Computed values

formula, theory, remark, segregation energy from the same defect in bulk CuAl2 (negative if bound) [eV]
diffusion of the interstitial C along the (101)[010] symmetric tilt grain boundary in θ-CuAl2, RPBE, not checked against measurements; a lower structure of the clean boundary exists, -0.61